[r²SCAN molecular dynamics] HfO2(-111) in its monoclinic phase, terminated by 2.3 terminal and 2.3 bridging OH per square nanometre, with OH then replaced by F at a density of 4.6 per square nanometre, recoil ejection of Hf from the surface, kick along the outward normal to the Hf atom, which has 5 Hf-O and 2 Hf-F bonds to the surface and lies 1.19 Å below the highest atom, 1.31 nm² cell at 0 K, one trajectory after a recoil of 22.85 eV, the departing fragment being the kicked atoms with any ligands that hung on them, less any that have broken away: kinetic energy of the departing fragment along the normal (at 134.2 fs) = 1.36 eV, kinetic energy of the departing fragment along the normal (at 172.46 fs) = 2.27 eV, kinetic energy of the departing fragment along the normal (at 203.73 fs) = 1.76 eV, kinetic energy of the departing fragment along the normal (at 240.24 fs) = 0.83 eV
[r²SCAN molecular dynamics] initially bare W(110), then modified (added H: 21.2 per nm²), recoil ejection of W from the surface, kick along the outward normal to the W atom, which has 10 W-W and 4 W-H bonds to the surface and lies 1.21 Å below the highest atom, 0.85 nm² cell at 0 K, one trajectory after a recoil of 10.82 eV, the departing fragment being the kicked atoms with any ligands that hung on them, less any that have broken away: kinetic energy of the departing fragment along the normal (at 16.19 fs) = 9.33 eV, kinetic energy of the departing fragment along the normal (at 33.79 fs) = 7.60 eV, kinetic energy of the departing fragment along the normal (at 51.39 fs) = 6.06 eV, kinetic energy of the departing fragment along the normal (at 73.39 fs) = 4.37 eV, kinetic energy of the departing fragment along the normal (at 99.79 fs) = 2.58 eV, kinetic energy of the departing fragment along the normal (at 137.19 fs) = 0.90 eV